Calculated properties

Task: estimate the DFT (r2SCAN) result for CuGeLa [P$\bar{6}$m2].
Answer: unit-cell parameter a 4.239 Å, lattice constant c 4.250 Å, ρ 6.907 g/cm3, mean distance to the closest neighbouring atom 2.712 Å, shortest La–neighbor distance in the first coordination shell 3.241 Å and maximum first-shell bond length around lanthanum 3.241 Å

Q: What does r2SCAN+rVV10 give for MoSSe$_{3}$Ti [Pm]?
A: The calculated electronic band gap is 0.0 eV.

Task: estimate the hybrid DFT (HSE06) result for BaCu$_{2}$MgP$_{2}$ [P$\bar{3}$m1] (+1.5% biaxial strain in the (10-10) plane).
Answer: calculated electronic band gap 0.0 eV

Task: estimate the DFT (r2SCAN) result for CuNpOP [P4/nmm] (+2.4% uniaxial strain along [001]).
Answer: net spin moment 0.8 μB/atom